First-principles data

DyNiIn (P-62m)
functional: r²SCAN
5p orbital population per In atom (occupied states): 2.3
barycentre of the filled part of the In 5p band referenced to the Fermi energy: -2.49 eV

LiCaGa4 (P-6m2, hexagonal)
functional: r²SCAN
4s orbital population per Ga atom (occupied states): 1.1
barycentre of the filled part of the Ga 4s band referenced to the Fermi energy: -6.53 eV
4p orbital population per Ga atom (occupied states): 2.4
barycentre of the filled part of the Ga 4p band referenced to the Fermi energy: -2.74 eV